Computed values

With HSE06 on r²SCAN geometries, we obtain for an O vacancy (charge +1; the missing O was bonded to 2 In and 1 Ga; nearest metals Ga at 1.8 Å, In at 2.0 Å, In at 2.5 Å, Ga at 3.5 Å and In at 3.5 Å) in amorphous InGaZnO4 generated with a cooling rate of 270 K/ps (remark: not checked against measurements; a learned potential made the glass; this form is never the stable one in HSE06) a standard deviation of the full EPR spectrum due to In, Ga and H hyperfine splittings of 98.1 mT, an overall ESR hyperfine broadening from In, Ga and H nuclei (standard deviation σ, single dominant nucleus excluded) of 44.1 mT and a participation ratio (PR) of the spin density as a fraction of a roughly 170-atom cell of 0.031. Calculations on an O vacancy (charge +1; the missing O was bonded to 3 Ga; nearest metals Ga at 1.6 Å, Ga at 1.8 Å, Ga at 2.1 Å, Ga at 3.2 Å and Ga at 3.9 Å) in a-InGaO (In:Ga = 1:5) with HSE06 on r²SCAN geometries (remark: not checked against measurements; a learned potential made the glass; this form is never the stable one in HSE06) yield a standard deviation of the full EPR spectrum due to In, Ga and H hyperfine splittings of 68.7 mT, an overall ESR hyperfine broadening from In, Ga and H nuclei (standard deviation σ, single dominant nucleus excluded) of 26.0 mT and a participation ratio (PR) of the spin density as a fraction of a roughly 180-atom cell of 0.038.